Computed values

Task: estimate the r2SCAN result for TlHfF$_7$ (P2$_1$, #4).
Answer: density 6.45 g/cm³, energy above competing phases 42 meV/atom and cohesive energy 4.73 eV/atom

Q: What does G₀W₀@r2SCAN give for Ra$_2$PO$_2$N$_2$H (P2$_1$2$_1$2$_1$, #19)?
A: The calculated band gap by G0W0 is 4.84 eV.

Q: What does r2SCAN give for Ni5Sn (C2/m)?
A: The shear modulus is 71 GPa and the Young's modulus is 188 GPa.

Q: What does r2SCAN give for a (0001)-oriented surface of Sc$_3$TlSb$_2$Te$_2$ (R$\bar{3}$m, #166)?
A: The work function is 3.19 eV.

Q: What does r2SCAN give for KBa$_2$NbO$_4$(O$_2$) (Pnma, #62)?
A: The volume is 19.1 Å³ per atom.

In the lab, CuFe2O4 (phase not stated) shows a saturation magnetisation of 0.17 T (298 K).
Q: What does r2SCAN give for inverse spinel CuFe2O4 (Imma)?
A: The largest atomic moment is 3.79 μB, the magnetisation is 0.16 T and the lead of parallel spins over the best other order is -212.8 meV per magnetic atom.

Task: estimate the r2SCAN result for a (0001)-oriented surface of CaLu$_3$BiSi$_3$O$_{13}$ (P$\bar{3}$, #147).
Answer: semilocal ionisation energy 5.93 eV and semilocal electron affinity 1.41 eV

Task: estimate the r2SCAN result for a (0001)-oriented surface of Mg$_6$Zr$_2$C (R$\bar{3}$m, #166).
Answer: surface energy 0.67 J/m²